crystal & system & functional & remark & result \\
\hline
bare Si(001)-2×1 & band of the rock of GeH2 bonded to Ge and Si (mixed with the rock of GeH2 bonded to Ge; motion of the slab's own bonds; one mode per cell) at the reacting site after the step Ge2H6(g) → Ge2H5* + H* (at neighbouring atoms of two dimers in one row (bare Si and bare Si)), cell area 2.4 nm² & rev-vdW-DF2 & the product may have lower forms; less sure, as it couples to atoms that were held & harmonic frequency ω 411 cm-1 \\
amorphous SiO2 with 4.1 OH per nm² & band of the Si-O stretch of OH bonded to Si (mixed with the motion of the slab's own bonds; the 3rd highest in wavenumber of 3 such; 2 modes per cell) at the reacting site after the step O-SiHCl2* + H2O → O-SiHCl(OH)* + HCl (earlier: SiHCl3 binds at O-H and loses Cl as HCl), 1.5 nm² cell & PBEsol & such values missed their lab check in r2SCAN+rVV10; one small patch, and a learned potential made the glass; the product may have lower forms & intensity-weighted harmonic frequency ΣI_iω_i/ΣI_i 915 cm-1 \\
β-Si3N4(0001) with 6.0 F and 6.0 NH per nm² & band of the bend of NH bonded to two Si (mixed with the antisymmetric Si-N stretch of NH bonded to two Si; 9 modes per cell), 1.5 nm² cell & PBEsol & such values missed their lab check in r2SCAN+rVV10 & intensity-weighted harmonic frequency ΣI_iω_i/ΣI_i 1137 cm-1 \\